First-principles data

single Mo adatom on a 1-ML pseudomorphic Zn overlayer on Cu(100) / r²SCAN+rVV10 (remark: not checked against measurements; the adatom is metastable, as it's lower once it enters or rearranges the surface; the adatom is partly embedded, or the surface buckles under it; the added element's arrangement is assumed) / Ed (hopping, easiest direction): 0.364 eV